Simulation summary

[r2SCAN+U, scaled to measurement] barium magnesium tetrafluoride (BaMgF4) (space group Cmcm): energy of Mn²⁺'s emission from r2SCAN+U = 1.86 eV
[r2SCAN+U, scaled to measurement] olivine-type magnesium thioaluminate: energy of Mn²⁺'s emission from r2SCAN+U = 1.76 eV
[r2SCAN+U, scaled to measurement] CaSrBaSeO6 (space group F-43m): energy of Mn²⁺'s emission from r2SCAN+U = 2.35 eV
[r2SCAN+U, scaled to measurement] MgGeTeO6 (space group P312): energy of Mn²⁺'s emission from r2SCAN+U = 2.08 eV